Simulation summary

With r2SCAN, we obtain for an O atom (bonded to 1 In, 2 Ga and 1 Zn; 3.80 Å from the defect) at interstitial H (charge +1; as a hydroxyl; nearest metals Zn at 2.2 Å, In at 2.5 Å, In at 2.6 Å, Ga at 2.6 Å and In at 2.7 Å) in amorphous InGaZnO4 (remark: such values missed their lab check; a learned potential made the glass) a quadrupole coupling C_Q of ¹⁷O of 3.71 MHz and a field-gradient asymmetry η of 0.69.